{"compound": "HfO₂(1̄11) (monoclinic, hydroxylated, terminal OH 2.3/nm², bridging OH 2.3/nm²)", "system": "reaction OH* + BuSH → SBu* + H2O (BuSH = butanethiol), lateral cell area: 1.31 nm²", "method": "r2SCAN+rVV10", "H-O distance at the transition state (a bond that the reaction forms) [Å]": 1.42, "Hf-S distance at the transition state (a bond that the reaction forms) [Å]": 2.76, "S-H distance at the transition state (a bond that the reaction breaks) [Å]": 1.51, "lower bound on the transition state's imaginary frequency [cm-1]": 354}
{"compound": "O-Co(C₅H₅)*-modified a-SiO₂ (4.1 OH per square nanometre), the chemisorbed product of O-H* + CoCp2 → O-Co(C₅H₅)* + CpH", "system": "reaction Co(C5H5)* + H2 → CoH(C5H5)* + H* (with that H on an atom that held the fragment), lateral cell area: 1.45 nm²", "method": "r2SCAN+rVV10", "remark": "an unconfirmed saddle; one patch of a glass that a learned potential made; the precursor's own reaction is doubtful; the slab has a lower form", "H-O distance at the transition state (a bond that the reaction forms) [Å]": 1.07, "Co-H distance at the transition state (a bond that the reaction forms) [Å]": 1.55, "H-H distance at the transition state (a bond that the reaction breaks) [Å]": 1.35, "lower bound on the transition state's imaginary frequency [cm-1]": 229}